gaseous Ni(CO)3(NMe3) (name: tricarbonyl(trimethylamine)nickel) was studied in binary-encounter-Bethe (BEB) theory on G0W0 levels//ωB97X-D3(BJ) (remark: not checked against measurements), where its total electron-impact ionization cross section Q_ion(50 eV) equals 21.9 Å², its total electron-impact ionization cross section Q_ion(70 eV) equals 24.2 Å², its total electron-impact ionization cross section Q_ion(100 eV) equals 24.6 Å², its total electron-impact ionization cross section Q_ion(200 eV) equals 21.2 Å², its total electron-impact ionization cross section Q_ion(500 eV) equals 13.4 Å² and its total electron-impact ionization cross section Q_ion(1000 eV) equals 8.45 Å².

Within optB86b-vdW on r2SCAN geometries, Ni diffusion by exchange with a vacancy in Ru1 Ti1 [Pm-3m] (on Ru's site, paired with a vacancy of Ru) (remark: not checked against measurements) is found to have a solute–vacancy binding enthalpy at 0 K (positive when the pair is bound) of 0.08 eV.

A Mn substitutional on Al (MnAl) in corundum (Al2O3) (charge 0, spin 2, about C1 symmetry, nucleus: Mn with 6 O at 1.88 to 2.08 Å, part of the defect and with the most spin) was studied in r2SCAN on HSE06 geometries (remark: transition-metal guests' couplings missed their lab check; the orbital term is left out, and may be large), where its isotropic hyperfine constant a of ⁵⁵Mn equals -122 MHz and its A_aniso(⁵⁵Mn) (A∥ = A_iso + 2A_aniso) equals -33.5 MHz.

A W substitutional on In complexed with a Ga substitutional on In (WIn–GaIn) in bixbyite In2O3 (in its lowest form at each charge) was studied in r²SCAN (remark: not checked against measurements), where its defect relaxation volume in charge state +3 at EF = E_VBM equals -7.0 Å³, its ΔV_rel (q = +3, EF = EC) equals 9.2 Å³, its (dE_f/dε_∥)_min over orientations, (001) biaxial strain, tension positive, q = +3, EF = E_VBM equals 61 meV/%, its maximum dE_f/dε over defect orientations for biaxial tensile strain in the (001) plane, q = +3, EF at the VBM equals 82 meV/%, its dE_f/dε for uniaxial stress ∥ [110] (ε > 0 in tension, q = +3, EF = E_VBM, min. over orientations) equals 14 meV/% and its max. dE_f/dε over orientations (uniaxial stress ∥ [110], tensile ε > 0, q = +3, EF = E_VBM) equals 32 meV/%.

An Ag substitutional on Si (AgSi) in 4H-SiC (4H polytype, hexagonal (h) Si site, charge -1, 2 unpaired electrons, no free-carrier scattering, 1e20 defects/cm³) was studied in HSE06 (partly with r2SCAN force constants) + T-matrix and Boltzmann transport (remark: the same calculation in r2SCAN missed its lab check on dopants that give free carriers; leaves out scattering by the defect's spin or reorientation; rough, as its electronic state depends on the k-points; the force constants are rough), where its average defect scattering rate of 2 THz phonons from mass contrast alone equals 0.72 ns⁻¹, its average defect scattering rate of 3 THz phonons from mass contrast alone equals 5.3 ns⁻¹, its average defect scattering rate of 4 THz phonons from mass contrast alone equals 33 ns⁻¹, its average defect scattering rate of 6 THz phonons from mass contrast alone equals 360 ns⁻¹, its average defect scattering rate of 8 THz phonons from mass contrast alone equals 85 ns⁻¹ and its average defect scattering rate of 12 THz phonons from mass contrast alone equals 64 ns⁻¹.

carbon diffusion along the Σ=5 (001) twist boundary of face-centred cubic Ir was studied in PBEsol (remark: the same calculation in r2SCAN missed its lab check), where its interstitial C migration energy along [310] equals 1.25 eV and its interstitial C migration energy along [-130] equals 1.25 eV.

Within HSE06, Mn on Ti's site in tetragonal BaTiO3 [P4mm] (with the pure elements as reservoirs) (remark: the perfect host is probably unstable at 0 K; a hybrid suits this metal reservoir poorly; not checked against measurements) is found to have a formation energy E_f of the defect with charge +1 for a Fermi level at the top of the valence band of 4.31 eV, a formation energy E_f of the defect with charge 0 for a Fermi level at the top of the valence band of 4.67 eV, a formation energy E_f of the defect with charge -1 for a Fermi level at the top of the valence band of 6.16 eV, a formation energy E_f of the defect with charge -2 for a Fermi level at the top of the valence band of 8.19 eV and a formation energy E_f of the defect with charge -3 for a Fermi level at the top of the valence band of 11.49 eV.

A surface Cl atom (bonded to H and Hf; donating an H bond to Cl; 0.9 Å above the adsorbate-free surface's top heavy atom) beside reacted HF (split into F (on Hf) and H (on Cl)) on chlorinated monoclinic HfO2(-111), with 2.3 terminal Cl and 6.9 bridging Cl per nm² (coverage 0.76 per nm²) was studied in r2SCAN+rVV10 (remark: other products may be lower), where its Cl-H bond distance equals 1.34 Å, its Cl-Hf bond distance equals 3.05 Å and its H···A contact length of the donated hydrogen bond (A = Cl) equals 1.99 Å.

Within PBEsol on r2SCAN geometries, Be diffusion by exchange with a vacancy in Ru1 Si1 [Pm-3m] (on Si's site, paired with a vacancy of Si) (remark: not checked against measurements; may not be converged with the cell's size) is found to have a solute–vacancy binding enthalpy at 0 K (positive when the pair is bound) of -0.28 eV.

A C substitutional on B complexed with a Be substitutional on B (CB–BeB) in B1 N1 [F-43m] (charge 0) was studied in r²SCAN (remark: such values missed their lab check), where its initial-state N 1s core-level binding energy shift relative to the pristine crystal for an atom 0.9 Å from the defect center equals 0.24 eV, its initial-state N 1s BE shift vs. the perfect crystal (avg. of 2 atoms, 2.0 Å from defect center) equals 1.27 eV, its initial-state N 1s BE shift vs. the perfect crystal (avg. of 2 atoms, 2.1 Å from defect center) equals -1.17 eV, its initial-state N 1s core-level binding energy shift relative to the pristine crystal for an atom 2.7 Å from the defect center equals 1.30 eV and its initial-state N 1s core-level binding energy shift relative to the pristine crystal for an atom 2.8 Å from the defect center equals -1.24 eV.

β-Si3N4(10-10) (4.5 NH2/nm², 4.5 NH/nm²) after uptake of 3.0 HCl/nm² (1.32 nm² cell) was studied in r2SCAN+rVV10 (remark: from a provisional projection), where its ICOHP_avg,before of retained N–Si back bonds for surface N that ends up bonded to 1 added H equals -8.27 eV and its final-state average ICOHP of the unbroken back bonds to Si of surface N atoms having 1 added H neighbors equals -6.55 eV.

A Te substitutional complexed with a Se substitutional (TeSi–SeSi) in c-Si (in its lowest form at each charge) was studied in HSE06, where its donor level (+/0) above Ev equals 1.04 eV, its pressure coefficient of the (+1/0) transition level relative to the valence band maximum equals -12 meV/GPa and its ∂(E_CBM − ε(+1/0))/∂P equals -6 meV/GPa.

Within r²SCAN, Si2 Ta1 [P6222] (C40 structure, in tension along [0001], other stresses relaxed) (remark: past the first instability in r2SCAN) is found to have a volume strain εV in tension at ε = 17.5% of 11.4 %, a volume strain εV in tension at ε = 20% of 13.0 %, a volume strain εV in tension at ε = 22.5% of 14.6 % and a volume strain εV in tension at ε = 25% of 16.4 %.

Within HSE06 ΔSCF, a Si atom (bonded to 3 O at 1.58 to 1.59 Å and 1 F at 1.69 Å; bonded to the added F; 2.6 Å into the amorphous SiO2 from the interface at the Si face (0001) of 4H-SiC) at an O vacancy with added F (charge +1; 0.9 Å into the amorphous SiO2 from the interface at the Si face (0001) of 4H-SiC) in a stack of 4H-SiC slab with SiO2-covered polar surfaces (remark: atoms' shifts narrowly missed their lab check; one small model of the interface; the frozen core made Si's shifts 12% too large in test molecules; includes this model's interface dipole) is found to have an EB(Si 2p) − ⟨EB⟩(Si 2p inside defect-free 4H-SiC) of 4.17 eV.

Within transition-state theory on rev-vdW-DF2//r2SCAN+rVV10, the reaction N-H* + GaMe3 → N-GaMe2* + CH4 (first ligand exchange) on NH-terminated TiN(111) with NH at every N site of the next layer (0.93 nm² cell) (remark: r2SCAN+rVV10 missed its lab check on barriers) is found to have a log10 of the surface reaction rate constant in s⁻¹, starting from the adsorbed state, at 100 °C of 0.5, a log10 of the surface reaction rate constant in s⁻¹, starting from the adsorbed state, at 200 °C of 3.1, a log10 of the surface reaction rate constant in s⁻¹, starting from the adsorbed state, at 300 °C of 4.7 and a log10 of the surface reaction rate constant in s⁻¹, starting from the adsorbed state, at 400 °C of 5.9.

gaseous BMe2(NiPr2) (name: (diisopropylamino)dimethylborane) was studied in binary-encounter-Bethe (BEB) theory on Hartree-Fock orbitals with an ωB97M-V threshold (remark: not checked against measurements), where its electron energy at the peak of the ionisation cross section equals 76 eV.

An O atom (neighbours Ga at 1.85 Å (which has 5 O), Ga at 1.89 Å (5 O), Zn at 2.18 Å (4 O); 2.87 Å from the defect) at an O vacancy holding one H (charge -1; as H on metal; the missing O was bonded to 1 In, 1 Ga and 1 Zn; nearest metals In at 1.8 Å, Zn at 2.1 Å, Ga at 2.3 Å, In at 3.2 Å and In at 3.3 Å) in amorphous InGaZnO_x (In/Ga/Zn molar ratio 2/3/1) was studied in LAK on r2SCAN geometries (remark: such values missed their lab check; a learned potential made the glass; it may ionize in a larger cell; metals trap two of the electrons, and in HSE06 such forms are almost never as stable as charge +1; includes a lasting rearrangement of the glass), where its C_Q (e²qQ/h) of ¹⁷O equals 5.75 MHz and its quadrupolar asymmetry parameter ηQ equals 0.56.

Zn substituting for Sn next to a S vacancy in free-standing monolayer 1T-SnS2 was studied in dielectric-dependent range-separated hybrid r2SCAN (remark: one charge is never the lowest in HSE06 (negative U); such values missed their lab check), where its donor level (+/0) above Ev equals 0.88 eV, its donor level (+/0) below Ec equals 2.70 eV and its position of the +1/0 defect transition level relative to E_vac equals -7.14 eV.

Within r2SCAN+rVV10, the band of the twist of CH2 bonded to C and three Mo (mixed with the antisymmetric deformation of CH3 bonded to C; rock of CH3 bonded to C; one mode per cell) at the reacting site after the step ZnEt2 → ZnEt* + Et* on bare (110)-oriented Mo (1.1 nm² cell) (remark: the product may have lower forms) is found to have a portion of the band attributable to the stated motion of 61 %.

A Zr substitutional on Al complexed with a Ti substitutional on Al (ZrAl–TiAl) in wurtzite AlN (charge 0, spin 1, about Cs symmetry, nucleus: Al with 4 N at 1.88 to 1.92 Å, 3.0 Å from the atom with the most spin) was studied in r2SCAN on HSE06 geometries (remark: the ground state is unsure; the isotropic part lacks core polarization), where its ²⁷Al isotropic hyperfine coupling constant equals 9.08 MHz and its axial part b of the aluminum-27 hyperfine interaction (A∥ = A_iso + 2b) equals 0.51 MHz.

Within ωB97M-V//r2SCAN+rVV10, the reaction Mg(C5H5)2(g) → MgC5H5* + C5H5* (dissociative adsorption; MgC5H5 goes to the In atom and C5H5 to the P atom) at two top atoms that face each other across a trough (bare In and bare P) on bare InP(110) surface (1.47 nm² cell) (remark: r2SCAN+rVV10 missed its lab check on barriers; a lower path may exist) is found to have an activation barrier relative to an intermediate of 1.73 eV, an apparent activation energy (TS relative to the separated reactants) of 0.47 eV, a barrier for the back reaction out of an intermediate of 0.32 eV and an Ea,overall (largest energy increase from any state to a later one) of 1.73 eV.

an O vacancy near the interface of SiO2 on the polar faces of GaN (1.1 Å into the amorphous SiO2 from interface 2, the N face, (000-1), of GaN against SiO2, total charge 0, reaction: Si-Si + H2O → Si-OH + H-Si) was studied in RPBE (remark: one path at one site in one model; an end point may not be fully relaxed; not checked against measurements), where its energy of the initial state with respect to the neutral site plus free H2O equals 0.18 eV and its energy at the top of the minimum-energy path relative to the unreacted neutral site and isolated H2O equals 2.28 eV.

near-interface oxygen vacancy in a-ZrO2/a-Al2O3 (0.1 Å into the amorphous Al2O3 from interface 1, total charge +2, reaction: H in the O vacancy + H on a nearby anion → the vacancy + H2) was studied in HISS (remark: one path at one site in one model; may include a change elsewhere in the stack; not checked against measurements), where its ΔE‡ (forward) equals 0.41 eV.

H at an interstitial site (H_i) in Mg1 O1 [Fm-3m] (net spin 0 μB at charge +1 and 1 μB at charge 0) was studied in HSE06 (remark: one charge is never the lowest (negative U); one vibration describes it poorly; from an extrapolated curve; such values missed their lab check), where its Huang–Rhys factor on the q = 0 potential energy surface, starting from the q = +1 structure equals 37.

one Nb atom on a free-standing octahedral (1T) SnS2 monolayer missing one S atom from the upper face and a nearest S atom from the lower face was studied in rev-vdW-DF2 on r2SCAN+rVV10 geometries (remark: the same calculation in r2SCAN+rVV10 missed its lab check), where its energy at the penetration transition state, referenced to the free atom equals -5.93 eV and its energy relative to an adatom on the pristine sheet at the transition state for passing through equals 0.20 eV.

Within DLPNO-CCSD(T)/CBS//B3LYP-D4 plus ωB97M-V/SMD solvation, water-induced Si–O bond rupture in a low-κ organosilicate modeled as a Si(CH3)2(OH)-OH cluster in aqueous solution (3 further explicit waters, in pure water, associative path) (remark: this method missed its lab check) is found to have a ΔGPC relative to isolated reactants (T = 25 °C) of 14.7 kJ/mol.

An H atom (neighbours Ga at 1.61 Å (which has 3 O), In at 2.07 Å (4 O); nearest O at 2.50 and 2.54 Å) at an O vacancy holding two H (charge 0; as two H on metals; the missing O was bonded to 1 In, 1 Ga and 1 Zn; nearest metals Ga at 1.8 Å, Zn at 1.9 Å, In at 2.2 Å, Ga at 3.2 Å and Ga at 3.5 Å) in amorphous In-Ga-Zn oxide (In:Ga:Zn = 3:2:1) was studied in r²SCAN (remark: such values missed their lab check, which had only other elements; a learned potential made the glass), where its quadrupolar coupling C_Q(²H) equals 0.069 MHz and its quadrupolar asymmetry parameter ηQ equals 0.24.

a bilayer of GaSe-type Ga2SeTe (Te-Ga-Ga-Se from the bottom) on GaSe-type Ga2SeTe (Se-Ga-Ga-Te from the bottom) with its upper layer shifted 1/6 of the cell's long diagonal from AbbA AbbA stacking (sites lettered from the bottom, anions in capitals, AbbA BccB is at 1/3) was studied in r2SCAN+rVV10 (remark: not checked against measurements), where its energy referenced to the AbbA BccB configuration equals 45.43 meV per unit cell, its interlayer gap Δz between the interfacial atomic planes equals 4.001 Å and its potential step (top vacuum minus bottom vacuum) equals -4.3 mV.

V_Si near the interface of SiO2 on strain-relaxed Si0.5Ge0.5(001) (8.9 Å into the Si0.5Ge0.5 from interface 2, at a site bonded to 2 Ge + 2 Si) was studied in HSE06 (remark: one site in one model; a nearby site is lower; a lower state of another sort isn't counted; this method missed its lab check), where its Hubbard U of the defect level, U_eff, with q = -3 as the middle charge state equals 0.26 eV.

Within r2SCAN on HSE06 geometries, a Mn substitutional on Ga (MnGa) in cubic GaP (charge 0, spin 2, about C3v symmetry, nucleus: Mn with 4 P at 2.40 to 2.42 Å, part of the defect and with the most spin) is found to have an integrated spin magnetization in the atom's Voronoi volume of 4.229 electrons.

Within ωB97X-D3(BJ), an intermediate in the insertion ScBr3(g) + SiF2(g) → Sc(SiBrF2)Br2(g) (singlet, with both the old and the new bonds) is found to have a S − S(separated reactants) at 298 K and 1 bar of -153.8 J/(mol K), a length of the shorter additional bond between the reactants (Sc-F) of 2.18 Å, a bond order (Mayer) of the shorter extra scandium–fluorine bond joining the two reactants of 0.28, a r(Sc-F) for the longer additional inter-reactant bond of 2.37 Å, a Mayer bond order of the longer additional Sc-F bond between the two reactants of 0.20 and an overall charge on the first reactant's atoms by Hirshfeld (stockholder) partitioning of -0.03 e.

Within optB86b-vdW on r2SCAN geometries, rhenium impurity atoms dissolved in Si2 Zr1 [Cmcm] (rich limits set by the pure elements or spontaneous vacancies, ignoring other compounds) (remark: not checked against measurements) is found to have an activation energy for interstitial diffusion at equilibrium under Zr-rich conditions, referenced to the most stable site of 3.59 eV and an activation energy for interstitial diffusion at equilibrium under Si-rich conditions, referenced to the most stable site of 3.59 eV.